Formula, Case, Functional, Remark, Initial-state Ga 1s binding-energy shift (relative to its element's mean in the defect-free film) [eV], Initial-state Ga 1s binding-energy shift (relative to the same atom without the defect) [eV]
amorphous In-Ga-O with In:Ga = 1:5, "Ga atom (neighbours O at 1.81, 1.83, 1.88 and 2.07 Å; nearest metal Ga at 2.84 Å; 2.88 Å from the defect) at an O vacancy (charge +2; the missing O was bonded to 1 In and 2 Ga; nearest metals In at 2.3 Å, Ga at 2.5 Å, Ga at 2.9 Å, Ga at 3.1 Å and Ga at 3.3 Å)", r2SCAN, "not checked against measurements; a learned potential made the glass; includes a lasting rearrangement of the glass; without the cell's charged background, about 0.2 eV higher per unit of positive charge; with the core hole its sign may differ", 0.92, 0.41
Ga2O3 with an amorphous structure, "Ga atom (bonded to 4 O; to 5 O without the defect; 2.28 Å from the defect) at an O vacancy (charge +2; the missing O was bonded to 3 Ga; nearest metals Ga at 1.4 Å, Ga at 2.0 Å, Ga at 2.3 Å, Ga at 2.7 Å and Ga at 3.3 Å)", r2SCAN, "not checked against measurements; a learned potential made the glass; without the cell's charged background, about 0.2 eV higher per unit of positive charge; with the core hole its sign may differ", 0.02, -0.02
amorphous indium gallium zinc oxide with an atomic ratio of In:Ga:Zn = 1:4:1, "Ga atom (neighbours O at 1.80, 1.86, 1.86 and 1.87 Å; nearest metal Ga at 3.11 Å; 2.56 Å from the defect) at an O vacancy (charge +2; the missing O was bonded to 1 In and 2 Ga; nearest metals Ga at 2.6 Å, In at 2.6 Å, Ga at 2.8 Å, Ga at 3.0 Å and Ga at 3.2 Å)", r2SCAN, "not checked against measurements; a learned potential made the glass; without the cell's charged background, about 0.2 eV higher per unit of positive charge; with the core hole its sign may differ", 0.08, 0.42
amorphous Ga-Zn-O with Ga:Zn = 5:1, "Ga atom (bonded to 5 O; to 6 O without the defect; 3.43 Å from the defect) at interstitial H (charge +1; as a hydroxyl; nearest metals Ga at 2.3 Å, Ga at 2.4 Å, Ga at 2.7 Å, Ga at 2.9 Å and Ga at 3.0 Å)", r2SCAN, "not checked against measurements; a learned potential made the glass; without the cell's charged background, about 0.2 eV higher per unit of positive charge; with the core hole its sign may differ", 0.04, 0.37
amorphous In-Ga-O with In:Ga = 2:1, "Ga atom (bonded to 4 O; to 5 O without the defect; 2.71 Å from the defect) at an O vacancy (charge 0; the missing O was bonded to 1 In and 2 Ga; nearest metals In at 1.8 Å, Ga at 1.8 Å, Ga at 2.7 Å, Ga at 3.0 Å and In at 3.6 Å)", r2SCAN, not checked against measurements; a learned potential made the glass; the structure isn't a minimum in HSE06; it may ionize in a larger cell; with the core hole its sign may differ, 0.30, 0.48